Compound & Symmetry & Case & Theory & Remark & Result \\
\hline
Li$_2$CdSiS$_2$Se$_2$ & Cc, No. 9 & +0.75% biaxial strain in the (001) plane & r2SCAN meta-GGA & - & harmonic average of the effective mass of holes over crystal directions 0.887 m0; E$_{strain}$ 0.544 meV atom⁻¹; half-trace of the in-plane stress tensor (compression negative) 0.621 GPa \\
SbAs$_3$Se$_6$ & P2$_1$/m, No. 11 & +0.8% uniaxial strain along [100] & rev-vdW-DF2 & - & harmonic average of the effective mass of holes over crystal directions 0.521 m0; E$_{strain}$ 0.161 meV atom⁻¹; applied uniaxial stress (σ > 0 for tension) 0.273 GPa \\
BaLu2O4 & Fd-3m & - & r2SCAN meta-GGA & - & harmonic average of the effective mass of holes over crystal directions 1.428 m0 \\
ordered Sn$_{0.5}$Ge$_{0.5}$Bi$_2$Te$_4$ & C2/m, No. 12 & - & SCAN & doubtful & harmonic average of the effective mass of holes over crystal directions 0.126 m0 \\
calcium gallium sulfide (CaGa$_2$S$_4$) & I422, No. 97 & - & DFT (PBEsol) & - & harmonic average of the effective mass of holes over crystal directions 0.732 m0 \\
V2WO8 & Cmm2 & -0.5% biaxial strain in the (001) plane & DFT (PBEsol) & - & harmonic average of the effective mass of holes over crystal directions 1.832 m0; E$_{strain}$ 0.859 meV atom⁻¹; half-trace of the in-plane stress tensor (compression negative) -1.979 GPa \\
Sc$_2$BiSbO$_8$ & Cmmm, No. 65 & - & mTASK & - & harmonic average of the effective mass of holes over crystal directions 1.810 m0 \\
Li$_2$RaGeSe$_4$ & I$\bar{4}$2m, No. 121 & - & DFT (PBEsol) & - & harmonic average of the effective mass of holes over crystal directions 0.748 m0 \\
C5H5ClIAs & No. 11 & at 2 GPa & rVV10 & doubtful & harmonic average of the effective mass of holes over crystal directions 1.855 m0 \\
half-Heusler YNiSb & - & -1.6% biaxial strain in the (001) plane & r2SCAN meta-GGA & - & harmonic average of the effective mass of holes over crystal directions 0.230 m0; E$_{strain}$ 8.244 meV atom⁻¹; half-trace of the in-plane stress tensor (compression negative) -3.933 GPa \\
C$_2$N$_2$Te$_3$ & Pnma, No. 62 & - & rVV10 & doubtful & harmonic average of the effective mass of holes over crystal directions 0.726 m0 \\
Zn4P6N12S & I-43m & -4.5% uniaxial strain along [111], other dimensions held & HSE06 hybrid DFT & doubtful & harmonic average of the effective mass of holes over crystal directions 1.819 m0 \\